First-principles data

r²SCAN gives Cd₃Ni₉CN₂ (P-3m1) a volumetric mass density of 8.996 g/cm3, an average nearest-neighbour interatomic distance of 2.060 angstrom, a unit-cell edge length a of 5.403 angstrom, a c-axis length of 6.612 angstrom and a mean distance between the nickel site and the 2 closest atoms of 1.910 angstrom.
GGA-PBEsol gives PbSnFe (Ima2) a volumetric mass density of 10.75 g/cm3, an average nearest-neighbour interatomic distance of 2.759 angstrom, a unit-cell edge length a of 5.356 angstrom, a lattice parameter b of 6.642 angstrom, a c-axis length of 6.632 angstrom and a mean distance between the iron site and the 10 closest atoms of 2.794 angstrom.
r²SCAN gives Al₄CuPtCaSr (C2) (C2 atomic arrangement) a volumetric mass density of 4.922 g/cm3, an average nearest-neighbour interatomic distance of 2.636 angstrom, a unit-cell edge length a of 12.50 angstrom, a lattice parameter b of 11.06 angstrom, a c-axis length of 8.343 angstrom and a β (conventional cell) of 119.8 degrees.
r²SCAN gives Cu₃Ti₂Hf₂ (P3m1) a volumetric mass density of 9.665 g/cm3, an average nearest-neighbour interatomic distance of 2.600 angstrom, a unit-cell edge length a of 4.973 angstrom, a c-axis length of 5.162 angstrom and an average distance from the Hf site to its first coordination shell of 2.974 angstrom.